Computed values

* In2AlP2Sb [P3m1]: PBEsol formation energy from the elements -0.2 eV per atom
* Fe2Rh6AlGa3 [I4mm]: HSE06 formation energy from the elements -0.9 eV per atom